1. monoclinic C₂H₁₂O₄S [P2₁/c]: r2SCAN+rVV10 formation energy -0.66 eV atom⁻¹
2. triclinic C₂₀H₁₄Br₂O₂ [P1̄]: HSE calculated band gap 3.88 eV
3. Heusler HoPd₂Sn: r²SCAN plasma frequency ω_p 4.69 eV, rms electron group velocity at E_F 6.02 ×10⁵ m/s, ρ_0λ product 14.2 ×10⁻¹⁶ Ω m²
4. tetragonal YAm₄N₅ [I4/m]: r²SCAN on-site magnetic moment m_Y 0.07 μ_B, on-site magnetic moment m_Am 5.56 μ_B
5. orthorhombic BaSrSi [Pnma]: r²SCAN electron DOS mass m_de 1.2 m0, CB effective density of states at 300 K 3.5e+19 per cm³, gap to the next-higher conduction band 0.15 eV, hole effective mass m_p* 1.9 m0, density of states effective mass of holes 2.8 m0, effective DOS N_v (T = 300 K) 1.2e+20 per cm³
6. hexagonal Li₂Sb [P6̄2c]: r²SCAN (remark: metallic, and in good metals electrons carry most of the heat) bulk modulus divided by modulus of rigidity 1.30, longitudinal sound velocity 4.15 km/s, transverse speed of sound 2.56 km/s, average speed of sound 2.82 km/s, Debye temperature θ_D 311 K, minimum phonon thermal conductivity 0.71 W/m-K
7. monoclinic PaTiCl₆ [C2/m]: HSE calculated band gap 2.25 eV
8. Cs2ReBr6 [Fm-3m]: r2SCAN+rVV10 average Bader charge of Cs 0.85 e, average Bader charge of Re 1.49 e, average Bader charge of Br -0.53 e
9. cubic Fe₃Ga [Pm3̄n]: r²SCAN distance between nearest iron atoms 2.31 Å, Fe–Ga nearest-neighbor distance 2.58 Å
10. rhombohedral Ti₂Pd₃Cu₃ [R32]: r²SCAN modulus of elasticity in shear 39.5 GPa, Young's modulus (Y) 110 GPa, Poisson's ratio (μ) 0.39, ρ 9.01 g/cm^3, incompressibility K 173 GPa, A_U 5.3
11. orthorhombic Rb₂CuMnCl₅ [Cmc2₁]: r2SCAN+U+rVV10 absolute value of eQV_zz/h at the manganese nucleus 21.8 MHz, highest NQR transition frequency for Mn 5.91 MHz
12. monoclinic AcSeS [P2₁/c]: r2SCAN+rVV10 calculated lowest direct energy gap with spin–orbit effects 1.50 eV